Computed values

[r2SCAN-D4] Mg-MOF-74 with Ni substituted at 3 of the six metal sites and Cl on the linker rings: binding of PH3 = 101 kJ/mol, binding of CO2 = 57.6 kJ/mol, largest sphere that fits = 9.72 Å, largest sphere that passes = 8.2 Å